Mo2S2SeTe [P3m1], neutral S on the Mo site (S_Mo) (next to 3 S and 3 Se), supercell size: 24 atoms, reference: pure elements by MACE-MPA-0+D3(BJ) (machine-learned potential) → defect formation energy 4.69 eV